HSE06 gives an N vacancy near the interface of SiO2 on Si3N4 (model 2) (3-coordinated site (all Si) in amorphous Si3N4, 2.2 Å away from interface 2) (remark: one site in one model; not converged with the cell's size; this method missed its lab check) a transition level above valence band of amorphous Si3N4 (+3/+1) of 1.41 eV, a transition level below conduction band of amorphous Si3N4 (+3/+1) of 3.03 eV, a transition level above valence band of amorphous SiO2 (+3/+1) of 4.03 eV and a transition level below conduction band of amorphous SiO2 (+3/+1) of 3.44 eV.